Formula, Space group, Theory, Volume [Å3/atom]
Ca2Ru, No. 225, HSE, 26.9